Within r2SCAN+rVV10, a surface W atom (bonded to 10 W, and to C of the adsorbate; level with the adsorbate-free surface's top heavy atom) beside intact adsorbed EtCOOH on pristine W(110) (coverage 0.88 × 10¹⁴ cm⁻²) is found to have a lower end of the W–W bond-length range of 2.69 Å, a d_max(W–W) of 3.33 Å and a W–C(ads) bond length of 2.20 Å.